transition-state theory on optB88-vdW//r2SCAN+rVV10 run on clean (110) facet of W, methoxo(methyl)bis(methylcyclopentadienyl)hafnium adsorbed on a full inhibitor layer of aniline (bound by aniline → C6H6N* + ½ H2; 2.7 per nm²), less one molecule per cell,, 1.48 nm² slab cell, gas phase at 10 Pa (remark: not checked against measurements; with estimated vibrations) finished: log10 of the equilibrium fractional coverage of the molecular (non-dissociated) precursor state at 250 °C, ignoring its reactions = -3.4
transition-state theory on rev-vdW-DF2//r2SCAN+rVV10 run on disordered RuO2 layer on Ru(0001), with 3.8 OH per nm² (a model of ruthenium's native oxide), isopropoxodimethylaluminium adsorbed, 1.57 nm² slab cell, gas phase at 10 Pa (remark: not checked against measurements; a lower, reacted state exists; its electronic state is in doubt; one patch of a glass that a learned potential made; the adsorbed molecule has a nearly broken bond; the reference surface relaxed to a lower form) finished: log10 of the equilibrium fractional coverage of the molecular (non-dissociated) precursor state at 250 °C, ignoring its reactions = 0.0
transition-state theory on optB88-vdW//r2SCAN+rVV10 run on bare Ru(0001), tricarbonyl(trimethylenemethane)ruthenium adsorbed on a full inhibitor layer of benzenethiol (bound by PhSH → C6H5S* + ½ H2; 1.9 per nm²), 1.57 nm² cell, gas at 10 Pa (remark: not checked against measurements; with estimated vibrations) finished: log10 of the equilibrium fractional coverage of the molecular (non-dissociated) precursor state at 250 °C, ignoring its reactions = -7.8
transition-state theory on optB88-vdW//r2SCAN+rVV10 run on amorphous Si3N4 with 4.3 NH2 and 4.3 NH per 100 Å² of surface, bis(ethylcyclopentadienyl)ruthenium adsorbed on a full inhibitor layer of phenol (bound by phenol → C6H5O* + H*; 1.7 per nm²), less one molecule per cell,, 1.16 nm² slab cell, gas phase at 10 Pa (remark: not checked against measurements; one patch of a glass that a learned potential made; the slab has a lower form; with estimated vibrations) finished: log10 of the equilibrium fractional coverage of the molecular (non-dissociated) precursor state at 250 °C, ignoring its reactions = -0.8
transition-state theory on ωB97M-V//r2SCAN+rVV10 run on hydroxylated (-111) surface of monoclinic ZrO2, with 4.5 bridging OH groups per nm², HfCl4 adsorbed on a full inhibitor layer of acetic acid (bound by AcOH + OH* → C2H3O2* + H2O; 4.5 per nm²), less one molecule per cell,, 1.33 nm² slab cell, gas phase at 10 Pa (remark: not checked against measurements; with estimated vibrations) finished: log10 of the equilibrium fractional coverage of the molecular (non-dissociated) precursor state at 250 °C, ignoring its reactions = 0.0
transition-state theory on rev-vdW-DF2//r2SCAN+rVV10 run on a-HfO2 slab with 6.7 surface OH per nm², tetrakis(dimethylamido)hafnium adsorbed on a full inhibitor layer of butyltrihydroxysilane (bound by Si(nBu)(OH)3 + OH* → SiC4H11O3* + H2O; 4.2 per nm²), 1.19 nm² slab cell, gas phase at 10 Pa (remark: not checked against measurements; one patch of a glass that a learned potential made; the reference layer relaxed to a lower form; with estimated vibrations) finished: log10 of the equilibrium fractional coverage of the molecular (non-dissociated) precursor state at 250 °C, ignoring its reactions = -9.7
transition-state theory on r2SCAN+rVV10 run on bare C54-TiSi2(001), MoO2Cl2 adsorbed on a full inhibitor layer of aniline (bound by aniline → C6H6N* + H*; 4.5 per nm²), less one molecule per cell,, 1.57 nm² cell, gas at 10 Pa (remark: not checked against measurements; a ligand has nearly transferred in the adsorbed state; the slab has a lower form; with estimated vibrations) finished: log10 of the equilibrium fractional coverage of the molecular (non-dissociated) precursor state at 400 °C, ignoring its reactions = 0.0
transition-state theory on rev-vdW-DF2//r2SCAN+rVV10 run on clean TiN(100) surface, H2 adsorbed on a full inhibitor layer of 1-hexyne (bound by BuCCH → C6H9* + ½ H2; 5.6 per nm²), 1.78 nm² slab cell, gas phase at 10 Pa (remark: r2SCAN+rVV10 missed its lab check on layers' densities and losses; may be too slow, as its settled product isn't used) finished: log10 of the equilibrium fractional coverage of the molecular (non-dissociated) precursor state at 250 °C, ignoring its reactions = -7.8
transition-state theory on HSE06-D3(BJ)//r2SCAN+rVV10 run on amorphous Al2O3 with 7.2 OH per nm², MoCl5 adsorbed on a full inhibitor layer of 1,2-ethanedithiol (bound by ethanedithiol + OH* → C2H5S2* + H2O; 2.7 per nm²), 1.11 nm² cell, gas at 10 Pa (remark: not checked against measurements; one patch of a glass that a learned potential made; the reference layer relaxed to a lower form; the slab has a lower form; with estimated vibrations) finished: log10 of the equilibrium fractional coverage of the molecular (non-dissociated) precursor state at 400 °C, ignoring its reactions = -3.7
transition-state theory on rev-vdW-DF2//r2SCAN+rVV10 run on wz-CoO(0001) with 5.7 bridging OH nm⁻², as a model of the native oxide on cobalt, (1-ethyl-1,4-cyclohexadiene)(ethylbenzene)ruthenium adsorbed, 1.40 nm² slab cell, gas phase at 10 Pa (remark: not checked against measurements; crowded by its periodic images; this method nearly closes the oxide's gap) finished: log10 of the equilibrium fractional coverage of the molecular (non-dissociated) precursor state at 250 °C, ignoring its reactions = -7.4
transition-state theory on r2SCAN+rVV10 run on methylated amorphous SiO2 with 2.8 Si-CH3/nm² and 1.4 OH/nm² (model of SiOCH), dimethylamine adsorbed on a full inhibitor layer of (dimethylamino)trimethylsilane (bound by SiMe3(NMe2) + H* → SiC3H9* + C2H7N; 0.7 per nm²), 1.45 nm² slab cell, gas phase at 10 Pa (remark: this method missed its lab check on layers' densities and losses; one patch of a glass that a learned potential made; the slab may have a lower form) finished: log10 of the equilibrium fractional coverage of the molecular (non-dissociated) precursor state at 250 °C, ignoring its reactions = -8.7
transition-state theory on r2SCAN+rVV10 run on clean (111) facet of Cu, tetrakis(dimethylamido)hafnium adsorbed on a full inhibitor layer of 1,3-diisopropylimidazol-2-ylidene (bound by IiPr → IiPr*; 1.3 per nm²), less one molecule per cell,, 1.48 nm² slab cell, gas phase at 10 Pa (remark: not checked against measurements; with estimated vibrations) finished: log10 of the equilibrium fractional coverage of the molecular (non-dissociated) precursor state at 250 °C, ignoring its reactions = -3.4
transition-state theory on rev-vdW-DF2//r2SCAN+rVV10 run on bare cubic TaN(100), distorted, pyridine adsorbed, 1.54 nm² cell, gas at 10 Pa (remark: not checked against measurements; a structure isn't fully relaxed; its electronic state is in doubt; the ideal slab's distortion is peculiar to this cell) finished: log10 of the equilibrium fractional coverage of the molecular (non-dissociated) precursor state at 250 °C, ignoring its reactions = 0.0
transition-state theory on HSE06-D3(BJ)//r2SCAN+rVV10 run on amorphous MoO3 with 4.1 OH per nm² (a model of molybdenum's native oxide), tricarbonyl(trimethylenemethane)ruthenium adsorbed on a full inhibitor layer of butanethiol (bound by BuSH + OH* → C4H9S* + H2O; 4.1 per nm²), 1.46 nm² cell, gas at 10 Pa (remark: not checked against measurements; one patch of a glass that a learned potential made; with estimated vibrations) finished: log10 of the equilibrium fractional coverage of the molecular (non-dissociated) precursor state at 250 °C, ignoring its reactions = -7.2
transition-state theory on HSE06-D3(BJ)//r2SCAN+rVV10 run on amorphous Ta2O5 with 4.7 OH per nm², carrying the product of Ru(PhEt)(Et-chd) → RuC8H12* + C8H10* (and then C8H10 leaves to the gas), H2 adsorbed, 1.27 nm² slab cell, gas phase at 10 Pa (remark: not checked against measurements; includes a rearrangement of the surface; one patch of a glass that a learned potential made; the precursor's own reaction is doubtful; the slab has a lower form) finished: log10 of the equilibrium fractional coverage of the molecular (non-dissociated) precursor state at 250 °C, ignoring its reactions = -8.1
transition-state theory on rev-vdW-DF2//r2SCAN+rVV10 run on clean (110) facet of Mo, H2 adsorbed on a full inhibitor layer of trimethoxy(phenyl)silane (bound by SiPh(OMe)3 → SiC9H13O3* + ½ H2; 1.3 per nm²), 1.54 nm² slab cell, gas phase at 10 Pa (remark: r2SCAN+rVV10 missed its lab check on layers' densities and losses) finished: log10 of the equilibrium fractional coverage of the molecular (non-dissociated) precursor state at 250 °C, ignoring its reactions = -7.3
transition-state theory on r2SCAN+rVV10 run on clean (0001) facet of Co, MoO2Cl2 adsorbed on a full inhibitor layer of butylphosphonic acid (bound by BuPO3H2 → PC4H10O3* + ½ H2; 5.4 per nm²), 1.47 nm² slab cell, gas phase at 10 Pa (remark: not checked against measurements; with estimated vibrations) finished: log10 of the equilibrium fractional coverage of the molecular (non-dissociated) precursor state at 400 °C, ignoring its reactions = -10.3
transition-state theory on r2SCAN+rVV10 run on clean (111) facet of Pt, (cyclopentadienyl)tris(dimethylamido)hafnium adsorbed, 1.07 nm² slab cell, gas phase at 10 Pa (remark: its electronic state is in doubt) finished: log10 of the equilibrium fractional coverage of the molecular (non-dissociated) precursor state at 250 °C, ignoring its reactions = 0.0
transition-state theory on rev-vdW-DF2//r2SCAN+rVV10 run on hydroxylated wurtzite ZnO(0001) (5.6 bridging OH/nm²), tetrakis(dimethylamido)hafnium adsorbed on a full inhibitor layer of aniline (bound by aniline + OH* → C6H6N* + H2O; 4.9 per nm²), 1.44 nm² slab cell, gas phase at 10 Pa (remark: not checked against measurements; the polar slab has an unscreened field; with estimated vibrations) finished: log10 of the equilibrium fractional coverage of the molecular (non-dissociated) precursor state at 250 °C, ignoring its reactions = -10.4
transition-state theory on optB88-vdW//r2SCAN+rVV10 run on amorphous WO3 with 4.1 OH per nm² (a model of tungsten's native oxide), MoCl5 adsorbed on a full inhibitor layer of acetic acid (bound by AcOH + OH* → C2H3O2* + H2O; 3.4 per nm²), less one molecule per cell,, 1.46 nm² cell, gas at 10 Pa (remark: not checked against measurements; one patch of a glass that a learned potential made; with estimated vibrations) finished: log10 of the equilibrium fractional coverage of the molecular (non-dissociated) precursor state at 400 °C, ignoring its reactions = -5.3
transition-state theory on optB88-vdW//r2SCAN+rVV10 run on adsorbate-free (010) face of NiSi (Miller indices referred to the Pnma cell with b shortest), tetrakis(ethylmethylamido)hafnium adsorbed, 2.26 nm² slab cell, gas phase at 10 Pa (remark: not checked against measurements; the slab has a lower form) finished: log10 of the equilibrium fractional coverage of the molecular (non-dissociated) precursor state at 250 °C, ignoring its reactions = 0.0